First-principles data

α-cristobalite SiO₂(101) slab with single (Q3) silanols at a coverage of 4.9 nm⁻², S atom (in a molecule with no bond to the surface; bonded to 3 O and C) of intact adsorbed MeSO3H, coverage 0.61 per nm² | PBEsol ΔSCF on r²SCAN+rVV10 geometries (remark: not checked against measurements) | core-level S 2p3/2 binding-energy shift (relative to S bonded to 3 O and C in gaseous MeSO3H): -0.56 eV
pristine Ru(0001), S atom (in C4H4S; bonded to C, and to 2 Ru of the surface) of reacted thiophene (rearranged), coverage 0.99 per nm² | r²SCAN ΔSCF on r²SCAN+rVV10 geometries (remark: not checked against measurements; other products may be lower) | core-level S 2p3/2 binding-energy shift (relative to S bonded to 2 C in gaseous thiophene, after adding the adsorbate-free surface's work function): -2.44 eV | initial-state part of the S 2p3/2 shift (relative to S bonded to 2 C in gaseous thiophene, after adding the adsorbate-free surface's work function): 0.92 eV | final-state (screening) part of the S 2p3/2 shift (relative to S bonded to 2 C in gaseous thiophene, after adding the adsorbate-free surface's work function): -3.36 eV
hydroxylated monoclinic HfO2(-111), with 2.3 terminal OH and 2.3 bridging OH per nm², S atom (bonded to 2 H, and to Hf of the surface; donating an H bond to O) of intact adsorbed H2S, coverage 0.76 per nm² | r²SCAN ΔSCF on r²SCAN+rVV10 geometries (remark: not checked against measurements) | core-level S 2p3/2 binding-energy shift (relative to S bonded to 2 H in gaseous H2S): -1.80 eV | initial-state part of the S 2p3/2 shift (relative to S bonded to 2 H in gaseous H2S): 0.18 eV | final-state (screening) part of the S 2p3/2 shift (relative to S bonded to 2 H in gaseous H2S): -1.98 eV